[r2SCAN+rVV10] α-cristobalite SiO2(101) with 4.9 single silanols per nm², reaction O-W(NtBu)2(NMe2)* + N2H4 → O-W(NtBu)2(NHNH2)* + HNMe2 (co-reactant's ligand exchange; following O-H* + W(NtBu)2(NMe2)2 → O-W(NtBu)2(NMe2)* + HNMe2; the grafted W is bonded to one O of the surface), 1.63 nm² cell: H-N distance at the transition state (a bond that the reaction forms) = 1.33 Å, W-N distance at the transition state (a bond that the reaction forms) = 2.20 Å, N-H distance at the transition state (a bond that the reaction breaks) = 1.26 Å, W-N distance at the transition state (a bond that the reaction breaks) = 2.19 Å, lower bound on the transition state's imaginary frequency = 1167 cm-1